Calculations on Rb substituting for K (7-fold site) in K2HSBr in P21/m (1 in 12) with DD-r2SCANH yield a calculated max. energy gap near E_F of 6.536 eV and a calculated occupied-unoccupied gap of 6.536 eV.